Y3LuC3 [Cc]; AM05; mean electron mass 0.15 electron masses